First-principles data

formula  symmetry  system  method  remark  lowest optical-branch frequency at the BZ center (negative for an imaginary mode) [1/cm]
CdZnTe2  P3m1, No. 156  biaxially strained by -0.5% in the (0001) plane  bond-order (force field)  -  62.01
Ge3Zr2TiO9  Amm2  -  DFT (PBEsol)  -  -217.3
LaAl4  I4/mmm, No. 139  at the lattice parameters of SrAl4  PET-OMat-S (machine-learned potential)  -  89.24
CuCo2O3  I4/mmm, No. 139  -  SevenNet-0 (machine-learned potential)  not the ground state; doubtful: it relaxed to a cell whose proportions differ from the given one's by over 8%  83.74
PdNiSi  F-43m, No. 216  -  DFT (PBE)  -  195.5
beta-SbO2  C2/c, No. 15  uniaxial [100] strain of +3%  DFT (PBEsol)  -  76.32
HgZn3O4  P3m1, No. 156  -  MACE-MPA-0 (machine-learned potential)  -  22.23
GeZrO4  P-4m2, No. 115  -  DFT (PBE)  -  60.37
Ge5Si  Imm2, No. 44  biaxially strained by +0.75% in the (001) plane  DFT-LDA  -  82.96
spinel CuAl5S8  -  -  DFT (PBE)  -  116.7
TaS2  -  free-standing 2D crystal, both in-plane lattice constants changed by +2.4%  PW91  -  203.9
Mg2Cd2S3Se  Cmmm, No. 65  biaxially strained by -1% in the (010) plane  DFT (PBE)  -  56.07